Simulation summary

r²SCAN run on Pd5Pt4In4 (space group I4/m) finished: indium 5p occupation number per atom = 2.0, In 5p-band center vs. E_F (occupied states) = -4.17 eV
r²SCAN run on Li2O6PtTe (space group #34) finished: oxygen 2p occupation number per atom = 5.0, barycentre of the filled part of the O 2p band referenced to the valence band edge E_v = -3.52 eV
r²SCAN run on ordered CaRhGe0.5Si0.5 (space group #99) finished: silicon 3p occupation number per atom = 3.2, Si 3p-band center vs. E_F (occupied states) = -3.35 eV
r²SCAN run on Ta4AlGeC2 (space group P-6m2) finished: germanium 4p occupation number per atom = 2.8, Ge 4p-band center vs. E_F (occupied states) = -3.87 eV, carbon 2p occupation number per atom = 3.2, C 2p-band center vs. E_F (occupied states) = -5.31 eV
r²SCAN run on Ag2O7P2Pd (space group #15) finished: silver 4d occupation number per atom = 9.9, barycentre of the filled part of the Ag 4d band referenced to the valence band edge E_v = -1.73 eV, palladium 4d occupation number per atom = 8.6, barycentre of the filled part of the Pd 4d band referenced to the valence band edge E_v = -1.56 eV, phosphorus 3p occupation number per atom = 1.1, barycentre of the filled part of the P 3p band referenced to the valence band edge E_v = -6.75 eV
r2SCAN+rVV10 run on barium scandium antimonide (Ba3ScSb3) (space group #14) finished: antimony 5p occupation number per atom = 4.7, barycentre of the filled part of the Sb 5p band referenced to the valence band edge E_v = -0.95 eV
r²SCAN run on intermetallic Rh3CuGa4 (space group #139) finished: gallium 4p occupation number per atom = 2.2, Ga 4p-band center vs. E_F (occupied states) = -4.66 eV
r²SCAN run on intermetallic La8FeIn2 (space group #12) finished: indium 5s occupation number per atom = 1.2, In 5s-band center vs. E_F (occupied states) = -5.32 eV, indium 5p occupation number per atom = 2.2, In 5p-band center vs. E_F (occupied states) = -1.32 eV
r²SCAN run on scandium chromium boride (ScCrB4) (space group #55) finished: scandium 3d occupation number per atom = 1.8, Sc 3d-band center vs. E_F (occupied states) = -3.36 eV, chromium 3d occupation number per atom = 5.0, Cr 3d-band center vs. E_F (occupied states) = -2.74 eV, boron 2p occupation number per atom = 2.6, B 2p-band center vs. E_F (occupied states) = -4.75 eV
r²SCAN run on ordered BaCuAs0.5P0.5 (space group #187) finished: arsenic 4p occupation number per atom = 4.7, As 4p-band center vs. E_F (occupied states) = -2.68 eV, phosphorus 3p occupation number per atom = 4.7, P 3p-band center vs. E_F (occupied states) = -2.78 eV
r²SCAN run on intermetallic VIr2Pt (space group #40) finished: vanadium 3d occupation number per atom = 3.8, V 3d-band center vs. E_F (occupied states) = -2.69 eV, iridium 5d occupation number per atom = 7.9, Ir 5d-band center vs. E_F (occupied states) = -3.87 eV, platinum 5d occupation number per atom = 8.8, Pt 5d-band center vs. E_F (occupied states) = -4.61 eV
r²SCAN run on MnCo3Ga2 (space group P-3m1) finished: gallium 4p occupation number per atom = 2.5, Ga 4p-band center vs. E_F (occupied states) = -4.02 eV